DFT results

Li6Ga2Pb (space group P-3m1), no spin by r²SCAN → G 28 GPa, E 66 GPa
Tl4YAgTe4 (space group P21/m, No. 11) by r²SCAN+rVV10 → G 10.5 GPa, E 27.8 GPa
europium carbodiimide (EuCN2) (space group Pnma, No. 62) by r²SCAN → G 17 GPa, E 45 GPa
SrGaSn (space group P63/mmc) by r²SCAN → G 30.3 GPa, E 74 GPa